DFT results

Calculations on the reaction ZrCl3* → ZrCl2* + Cl* on Si-terminated ZrSi2(021) (axes c < a < b) with harmonic transition-state theory on r2SCAN+rVV10//rev-vdW-DF2 (remark: the same calculation in rev-vdW-DF2 missed its lab check on barriers) yield a decadic logarithm of the forward rate coefficient in s⁻¹ at 200 °C of 1.9, a decadic logarithm of the forward rate coefficient in s⁻¹ at 300 °C of 3.8, a decadic logarithm of the forward rate coefficient in s⁻¹ at 400 °C of 5.1 and a log10 of the reverse rate constant in s⁻¹ at 300 °C, per site at unit coverages of 3.5.
Calculations on Ge on B's site in BN (F-43m) (charge +1) with r²SCAN yield a Ge–N interatomic distance (4 closest N neighbours) of 1.77 Å and a radial force constant k<sub>r</sub> between Ge and each of its 4 nearest N neighbours of 26.6 eV/Å².
Calculations on Co at the Σ13 (320)[001] symmetric tilt grain boundary in fcc Cu (substituting for Cu, 1.45 solute atoms per nm²) with LDA (remark: the solute's site lies off the boundary plane) yield a local magnetic moment on the Co solute of 1.44 μ_B.
Calculations on the reaction Ti(CH3CH(CH3)OH)(CH3CH(CH3)O)(NH2)* → Ti(CH3CH(CH3)O)(NH2)* + CH3CH(CH3)OH* on N/Ti-terminated TiN(100) with harmonic transition-state theory on optB88-vdW//rev-vdW-DF2 (remark: the same calculation in rev-vdW-DF2 missed its lab check on barriers) yield a decadic logarithm of the forward rate coefficient in s⁻¹ at 200 °C of 9.9, a decadic logarithm of the forward rate coefficient in s⁻¹ at 300 °C of 10.4, a decadic logarithm of the forward rate coefficient in s⁻¹ at 400 °C of 10.8 and a log10 of the reverse rate constant in s⁻¹ at 300 °C, per site at unit coverages of 10.6.